- CuIr<sub>3</sub>La<sub>4</sub> in Pmm2, no. 25, neutral Ir vacancy (site 3 of 3), 32-atom supercell, elemental reference states: r²SCAN defect formation energy 1.46 eV
- Zr<sub>12</sub>HfMg<sub>3</sub> in P4/mmm, no. 123, neutral Hf antisite on the Mg site (site 2 of 2), 32-atom supercell, elemental reference states: r2SCAN-L (remark: doubtful: it includes the strain energy of another functional's geometry) defect formation energy 0.31 eV
- YBr3, neutral Y vacancy in a sheet, 32-atom cell, Br-rich: HSE06 (remark: doubtful: it includes the strain energy of another functional's geometry) defect formation energy 2.46 eV
- Ca<sub>8</sub>Sr<sub>3</sub>Ba<sub>3</sub> in P-1, no. 2, neutral Sr vacancy (next to 4 Ba, 6 Ca and 2 Sr), 28-atom supercell, elemental reference states: GGA-PBEsol defect formation energy 0.87 eV
- Cd<sub>7</sub>STe<sub>6</sub> in R3m, no. 160, neutral Cd vacancy (site 5 of 7), 42-atom supercell, elemental reference states: HSE06 (remark: doubtful: it includes the strain energy of another functional's geometry) defect formation energy 3.77 eV
- MgBaSi in Pnma, no. 62, neutral Mg vacancy, 24-atom supercell, elemental reference states: GGA-PBEsol defect formation energy 1.74 eV
- ordered Mg<sub>0.4</sub>Zn<sub>0.6</sub>S in Imm2, no. 44, neutral interstitial S, 30-atom supercell, elemental reference states: r²SCAN defect formation energy 1.72 eV
- Ru<sub>2</sub>Mg<sub>2</sub>P in C2/m, no. 12, neutral O interstitial, 30-atom supercell, elemental reference states: MACE-MPA-0 (machine-learned potential) defect formation energy -1.94 eV
- Zr4Ru5Ga in P4/mmm, neutral Ga vacancy, 40-atom cell, from the pure elements: MACE-MPA-0 (machine-learned potential) defect formation energy 3.00 eV
- ZnCaGe in P31m, no. 157, neutral Zn vacancy, 27-atom supercell, elemental reference states: r²SCAN defect formation energy 1.18 eV
- Mg<sub>2</sub>Si in P4/nmm, no. 129, neutral O interstitial, Mg-rich case, periodic cell with 24 atoms: vdW-DF (remark: doubtful: it includes the strain energy of another functional's geometry) defect formation energy -3.62 eV
- Si6Ge5Sn in P-4m2, neutral H interstitial, 24-atom cell, from the pure elements: HSE06 (remark: doubtful: it includes the strain energy of another functional's geometry) defect formation energy 1.65 eV
- In<sub>2</sub>Ag<sub>7</sub>Au<sub>3</sub> in P3m1, no. 156, neutral In vacancy (next to 6 Ag and 6 In), 48-atom supercell, elemental reference states: r²SCAN (remark: doubtful) defect formation energy -0.17 eV
- Mo<sub>7</sub>Nb in R-3m, no. 166, neutral Nb antisite on the Mo site (site 1 of 3), Nb-rich case, periodic cell with 32 atoms: PET-OMAD-S (machine-learned potential) defect formation energy -0.24 eV
- MgLaGa2Al in I-4m2, neutral Mg-on-Ga antisite, 25-atom cell, from the pure elements: optB86b-vdW (remark: doubtful: it includes the strain energy of another functional's geometry) defect formation energy 1.04 eV
- ordered Sn<sub>0.5</sub>Ge<sub>0.5</sub>Se<sub>0.25</sub>Te<sub>0.75</sub> in R3m, no. 160, neutral Se vacancy, 32-atom supercell, elemental reference states: r2SCAN+SOC (remark: doubtful: it includes the strain energy of another functional's geometry) defect formation energy 2.57 eV